DFT results

Calculations on the potassium chromium chloride K2CrCl6 (Fm-3m) with r2SCAN+U yield a theoretical band gap of 0.08 eV.

With DD-r2SCANH with spin-orbit coupling, we obtain for the yttrium bismuth fluoride YBiF6 (P-6) a theoretical band gap of 7.56 eV.